Simulation summary

aqueous-phase [Co(C3H3NS)(H2O)5]2+ (octahedral, quartet, ligand bound by 1 ring N; ligand, in any protonation state: thiazole) was studied in ωB97M-V/SMD//B3LYP-D4 with no outer waters, where its Wiberg bond order from Co to the ligand's ring N equals 0.21, its lowest Wiberg bond order from Co to water equals 0.15 and its highest Wiberg bond order from Co to water equals 0.16.